DFT results

PET-OMat-S (machine-learned potential) gives tetragonal Fe2Ni3Zn in P4/mmm a polycrystalline shear modulus in the Voigt-Reuss-Hill approximation of 74.88 GPa, a VRH Young's modulus of 195.2 GPa, a C11 of 282.9 GPa, a C12 of 60.18 GPa, a C13 of 142.6 GPa and a C33 of 236.6 GPa. PET-OMat-S (machine-learned potential) predicts that PdNi in P-6m2 has a polycrystalline shear modulus in the Voigt-Reuss-Hill approximation of 55.04 GPa, a VRH Young's modulus of 149.7 GPa, a C11 of 258.7 GPa, a C12 of 142.6 GPa, a C13 of 130.2 GPa and a C33 of 286.3 GPa.